r2SCAN meta-GGA gives monoclinic NaCd(BF4)F2 (space group C2) a first-neighbor distance r(B–F) of 1.38 Å, a first-neighbor distance r(Cd–F) of 2.20 Å and a first-neighbor distance r(Na–F) of 2.27 Å.